First-principles data

With r²SCAN+D3(BJ), we obtain for Ir$_2$RuY$_4$ (10$\bar{1}$1) (No. 166) (8.1 Å film) a calculated electronic band gap of 0.0 eV.

With HSEsol, we obtain for FeKCl$_4$ (No. 14) a calculated electronic band gap of 3.6 eV.

With DFT-r2SCAN, we obtain for a slab cut parallel to the (111) plane of Ga$_6$FeY$_2$ (about 15 Å thick (on the ordered crystal's own axes), with In for the outermost Ga) a calculated electronic band gap of 0.0 eV.

Calculations on a 2D form of TlLaI (No. 164) (1 layer) with r²SCAN+D3(BJ) yield a calculated electronic band gap of 0.6 eV.

With HSE12s, we obtain for AlAgCoTi (No. 99) a calculated electronic band gap of 0.0 eV.

Calculations on IrBaCsH$_6$ (1 1 0) (No. 216) (8.8 Å film) with vdW-DF yield a calculated electronic band gap of 2.4 eV.

Calculations on TiSnS4 (P21/c) with N12 yield a calculated electronic band gap of 0.0 eV.

Calculations on the (101) surface of MgTaN2 (I41/amd) (7.7 Å film) with DFT-HSE06 yield a calculated electronic band gap of 0.0 eV.

Calculations on Cs2TaBr2Cl2I2 (Fmmm) with optB88-vdW (remark: doubtful: a missing or small moment may come from starting with too little spin, or none) yield a calculated electronic band gap of 0.0 eV.

With DFT-HSE06, we obtain for PtIrCaSi$_2$ (1 0 0) (No. 129) (8.2 Å film) a calculated electronic band gap of 0.0 eV.

With DFT-HSE06, we obtain for CoCu$_3$Se$_4$ (No. 215) a calculated electronic band gap of 0.0 eV.

With HSE12s, we obtain for the (001) surface of La4YSe5 (I4/m) (11.9 Å film) a calculated electronic band gap of 0.0 eV.

With DFT-HSE06, we obtain for rock-salt ScSe (1 1 0) (9.5 Å film) a calculated electronic band gap of 0.0 eV.

With r²SCAN+D3(BJ)-ATM, we obtain for VK$_2$Br$_6$ (1 1 0) (No. 12) (11.7 Å film) a calculated electronic band gap of 0.6 eV.

With PBE0-1/3, we obtain for LaY$_3$O$_6$ (No. 148) a calculated electronic band gap of 6.6 eV.

With DFT-r2SCAN, we obtain for PbHgMg$_4$Se$_4$Te$_2$ (No. 8) a calculated electronic band gap of 1.4 eV.